Q: What does transition-state theory on optB88-vdW//r²SCAN+rVV10 give for methoxo(methyl)bis(methylcyclopentadienyl)hafnium adsorbed on a full inhibitor layer of butanethiol (bound by BuSH → C4H9S* + ½ H2; 6.1 per nm²) on clean (110) facet of W (supercell area 1.48 nm², p_gas = 10 Pa) (remark: not checked against measurements; with estimated vibrations)?
A: The base-10 logarithm of the equilibrium fractional coverage of the intact adsorbate at 250 °C, without reactions is -8.4.

Task: estimate the transition-state theory on rev-vdW-DF2//r²SCAN+rVV10 result for bis(acetylacetonato)dicarbonylruthenium adsorbed on a full inhibitor layer of acetylacetone (enol) (bound by Hacac → C5H7O2* + ½ H2; 2.5 per nm²), less one molecule per cell, on clean (0001) facet of Ru (supercell area 1.57 nm², p_gas = 10 Pa) (remark: not checked against measurements; with estimated vibrations).
Answer: base-10 logarithm of the equilibrium fractional coverage of the intact adsorbate at 250 °C, without reactions -2.8

Task: estimate the transition-state theory on HSE06-D3(BJ)//r²SCAN+rVV10 result for H2 adsorbed on amorphous HfO2 with 6.7 OH per nm², carrying the product of O-H* + Mo(NMe2)4 → O-Mo(NMe2)3* + HNMe2 (1.19 nm² cell, gas at 10 Pa) (remark: not checked against measurements; one patch of a glass that a learned potential made; the precursor's own reaction is doubtful).
Answer: base-10 logarithm of the equilibrium fractional coverage of the intact adsorbate at 250 °C, without reactions -8.0

Task: estimate the transition-state theory on HSE06-D3(BJ)//r²SCAN+rVV10 result for MoCl5 adsorbed on a full inhibitor layer of butylphosphonic acid (bound by BuPO3H2 + OH* → PC4H10O3* + H2O; 3.4 per nm²), less one molecule per cell, on amorphous MoO3 with 4.1 OH/nm² (model of the native oxide on Mo) (supercell area 1.46 nm², p_gas = 10 Pa) (remark: not checked against measurements; one patch of a glass that a learned potential made; the reference layer relaxed to a lower form; with estimated vibrations).
Answer: base-10 logarithm of the equilibrium fractional coverage of the intact adsorbate at 400 °C, without reactions -5.6

Q: What does transition-state theory on optB88-vdW//r²SCAN+rVV10 give for MoF6 adsorbed on a full inhibitor layer of pyridine (bound by pyridine → C5H4N* + ½ H2; 4.6 per nm²), less one molecule per cell, on clean (110) facet of Mo (supercell area 1.54 nm², p_gas = 10 Pa) (remark: not checked against measurements; the inhibitors move aside, over an unknown barrier; with estimated vibrations)?
A: The base-10 logarithm of the equilibrium fractional coverage of the intact adsorbate at 400 °C, without reactions is 0.0.

Q: What does transition-state theory on r²SCAN+rVV10 give for Mo(CO)6 adsorbed on a full inhibitor layer of ethanol (bound by EtOH → C2H5O* + ½ H2; 6.7 per nm²), less one molecule per cell, on clean TiN(100) (supercell area 1.78 nm², p_gas = 10 Pa) (remark: not checked against measurements; with estimated vibrations)?
A: The base-10 logarithm of the equilibrium fractional coverage of the intact adsorbate at 250 °C, without reactions is -7.9.

Task: estimate the transition-state theory on rev-vdW-DF2//r²SCAN+rVV10 result for dimethylbis(methylcyclopentadienyl)hafnium adsorbed on a full inhibitor layer of butanethiol (bound by BuSH → C4H9S* + ½ H2; 6.1 per nm²) on clean (111) facet of Cu (supercell area 1.48 nm², p_gas = 10 Pa) (remark: not checked against measurements; with estimated vibrations).
Answer: base-10 logarithm of the equilibrium fractional coverage of the intact adsorbate at 250 °C, without reactions -11.1

Task: estimate the transition-state theory on HSE06-D3(BJ)//r²SCAN+rVV10 result for H2O adsorbed on a full inhibitor layer of butylphosphonic acid (bound by BuPO3H2 + OH* → PC4H10O3* + H2O; 5.4 per nm²) on non-crystalline Al2O3 with 7.2 surface OH groups per square nanometer (supercell area 1.11 nm², p_gas = 10 Pa) (remark: r2SCAN+rVV10 missed its lab check on layers' densities and losses; one patch of a glass that a learned potential made; the reference surface relaxed to a lower form; the slab has a lower form).
Answer: base-10 logarithm of the equilibrium fractional coverage of the intact adsorbate at 250 °C, without reactions -8.9

Q: What does transition-state theory on r²SCAN+rVV10 give for (tert-butyl)phosphine adsorbed on H/Si0.5Ge0.5(100)-(2×1) (two H per dimer, one on each atom) (supercell area 1.22 nm², p_gas = 10 Pa) (remark: not checked against measurements; one random arrangement of the alloy)?
A: The base-10 logarithm of the equilibrium fractional coverage of the intact adsorbate at 250 °C, without reactions is -9.4.

Q: What does transition-state theory on r²SCAN+rVV10 give for H2 adsorbed on β-Si3N4(0001) with 6.0 OH and 6.0 NH per nm², carrying the product of O-H* + Mo(C6H6)2 → O-Mo(C6H6)(C6H6·H)* (1.50 nm² cell, gas at 10 Pa) (remark: not checked against measurements; the slab has a lower form)?
A: The base-10 logarithm of the equilibrium fractional coverage of the intact adsorbate at 250 °C, without reactions is -7.7.

Q: What does transition-state theory on r²SCAN+rVV10 give for H2 adsorbed on a full inhibitor layer of 3-hexyne (bound by hexyne + H* → C6H11*; 2.7 per nm²) on a-WO3 surface (4.1 OH nm⁻²) representing the native oxide of tungsten (supercell area 1.46 nm², p_gas = 10 Pa) (remark: this method missed its lab check on layers' densities and losses; one patch of a glass that a learned potential made)?
A: The base-10 logarithm of the equilibrium fractional coverage of the intact adsorbate at 250 °C, without reactions is -8.5.

Task: estimate the transition-state theory on rev-vdW-DF2//r²SCAN+rVV10 result for MoCl5 adsorbed on a full inhibitor layer of butylphosphonic acid (bound by BuPO3H2 → PC4H10O3* + H*; 2.8 per nm²) on wurtzite-type CoO(0001) surface with a bridging OH coverage of 5.7 nm⁻² (model of the native oxide of Co) (supercell area 1.40 nm², p_gas = 10 Pa) (remark: not checked against measurements; this method nearly closes the oxide's gap; with estimated vibrations).
Answer: base-10 logarithm of the equilibrium fractional coverage of the intact adsorbate at 400 °C, without reactions -1.4

Q: What does transition-state theory on rev-vdW-DF2//r²SCAN+rVV10 give for (dimethylamino)trimethylsilane adsorbed on θ-TaN(0001) terminated by a full layer of NH at the next N sites (supercell area 0.89 nm², p_gas = 10 Pa) (remark: not checked against measurements; a structure isn't fully relaxed; its electronic state is in doubt)?
A: The base-10 logarithm of the equilibrium fractional coverage of the intact adsorbate at 250 °C, without reactions is -8.6.

Q: What does transition-state theory on rev-vdW-DF2//r²SCAN+rVV10 give for MoCl5 adsorbed on a full inhibitor layer of butanal (bound by butanal → C4H7O* + ½ H2; 5.4 per nm²), less one molecule per cell, on clean (111) facet of Pt (supercell area 1.67 nm², p_gas = 10 Pa) (remark: not checked against measurements; it binds more strongly between the inhibitors; rates may be too high at low temperature; the adsorbed precursor is ionized, so this holds only at about one per cell; the reference layer relaxed to a lower form; with estimated vibrations)?
A: The base-10 logarithm of the equilibrium fractional coverage of the intact adsorbate at 400 °C, without reactions is -8.0.

Task: estimate the transition-state theory on r²SCAN+rVV10 result for MoO2Cl2 adsorbed on a full inhibitor layer of butanethiol (bound by BuSH + OH* → C4H9S* + H2O; 5.5 per nm²), less one molecule per cell, on hydroxylated (0001) face of hexagonal wurtzite ZnO with OH in bridging positions at 5.6 groups per nm² (supercell area 1.44 nm², p_gas = 10 Pa) (remark: not checked against measurements; it binds more strongly between the inhibitors; rates may be too high at low temperature; the polar slab has an unscreened field; with estimated vibrations).
Answer: base-10 logarithm of the equilibrium fractional coverage of the intact adsorbate at 400 °C, without reactions -10.3

Q: What does transition-state theory on HSE06-D3(BJ)//r²SCAN+rVV10 give for H2O adsorbed on a full inhibitor layer of butylphosphonic acid (bound by BuPO3H2 + H* → PC4H10O3* + H2; 5.1 per nm²) on H-terminated Si(100)-(2×1), one H per surface dimer atom (supercell area 1.18 nm², p_gas = 10 Pa) (remark: r2SCAN+rVV10 missed its lab check on layers' densities and losses)?
A: The base-10 logarithm of the equilibrium fractional coverage of the intact adsorbate at 250 °C, without reactions is -9.2.

Task: estimate the transition-state theory on optB88-vdW//r²SCAN+rVV10 result for tetrakis(dimethylamido)hafnium adsorbed on a full inhibitor layer of aniline (bound by aniline → C6H6N* + H*; 3.6 per nm²), less one molecule per cell, on bare CoSi2(111), ending in a Si-Co-Si trilayer (1.10 nm² cell, gas at 10 Pa) (remark: not checked against measurements; with estimated vibrations).
Answer: base-10 logarithm of the equilibrium fractional coverage of the intact adsorbate at 250 °C, without reactions -4.4

Task: estimate the transition-state theory on r²SCAN+rVV10 result for H2 adsorbed on methylated amorphous SiO2 (a model of SiOCH), with 2.8 Si-CH3 and 1.4 OH per nm², carrying the product of O-H* + Ru(EtCp)(NC4H4) → O-Ru(EtCp)* + pyrrole (supercell area 1.45 nm², p_gas = 10 Pa) (remark: not checked against measurements; one patch of a glass that a learned potential made; the reference surface relaxed to a lower form; the slab may have a lower form).
Answer: base-10 logarithm of the equilibrium fractional coverage of the intact adsorbate at 250 °C, without reactions -5.3

Q: What does transition-state theory on optB88-vdW//r²SCAN+rVV10 give for H2O adsorbed on a full inhibitor layer of ethanol (bound by EtOH + OH* → C2H5O* + H2O; 5.6 per nm²) on Cu2O(100) model of the Cu native oxide, with 5.6 bridging OH sites per nm² (supercell area 1.43 nm², p_gas = 10 Pa) (remark: r2SCAN+rVV10 missed its lab check on layers' densities and losses)?
A: The base-10 logarithm of the equilibrium fractional coverage of the intact adsorbate at 250 °C, without reactions is -10.3.

Q: What does transition-state theory on r²SCAN+rVV10 give for MoF6 adsorbed on bare W-terminated WC(0001) (supercell area 0.88 nm², p_gas = 10 Pa) (remark: not checked against measurements)?
A: The base-10 logarithm of the equilibrium fractional coverage of the intact adsorbate at 250 °C, without reactions is 0.0.

Q: What does transition-state theory on rev-vdW-DF2//r²SCAN+rVV10 give for bis(ethylcyclopentadienyl)ruthenium adsorbed on a full inhibitor layer of aniline (bound by aniline → aniline*; 1.3 per nm²), less one molecule per cell, on bare Ir(111) (1.59 nm² cell, gas at 10 Pa) (remark: not checked against measurements; with estimated vibrations)?
A: The base-10 logarithm of the equilibrium fractional coverage of the intact adsorbate at 250 °C, without reactions is -4.8.